compound & system & functional & remark & result \\
\hline
cation–anion codoped Pca2₁ HfO2 (Al on 12.5% of cation sites, F on 6.25% of anion sites) & stress-free, one quasi-random Hf28Al4O60F4 cell & DFT-LDA & a more distorted form of the stress-free polar phase is lower & mean static relative permittivity at constant strain 21.0; κ along the long axis a (static, fixed strain) 18.2; clamped static relative permittivity along b 21.4; κ along the polar axis c (static, fixed strain) 23.5 \\
RuCl2* → RuCl* + Cl* on Ru(0001) & - & rev-vdW-DF2 & - & Ru-Cl bond length in the transition state (breaking bond) 3.02 Å; ν_imag of the transition state (magnitude, slab frozen) 89 1/cm; total net Bader charge of the adsorbed species in the TS geometry -0.67 e; ΔZPE‡ (forward) -0.01 eV \\
non-crystalline HfO2 with 6.7 surface OH groups per square nanometer & reaction O-H* + Ta(NMe2)5 → O-Ta(NMe2)4* + HNMe2 (Ta(NMe2)5 = pentakis(dimethylamido)tantalum), 1.19 nm² cell, gas at 10 Pa & transition-state theory on rev-vdW-DF2//r2SCAN+rVV10 & this method missed its lab check on sticking probabilities; a lower, reacted state exists; an upper limit; no saddle was found; one patch of a glass that a learned potential made & log10 of the net rate per site in s⁻¹ at 150 °C, for this reaction in the absence of competing ones 4.1; log10 of the net rate per site in s⁻¹ at 250 °C, for this reaction in the absence of competing ones 4.1; log10 of the net rate per site in s⁻¹ at 350 °C, for this reaction in the absence of competing ones 3.9; log10 of the net rate per site in s⁻¹ at 450 °C, for this reaction in the absence of competing ones 3.2 \\
gas-phase dissociation SiF2(OiPr) → SiF(OiPr) + F & - & ωB97M-V//ωB97X-D3(BJ) & not checked against measurements & bond strength (BDE, 0 K) 4.30 eV \\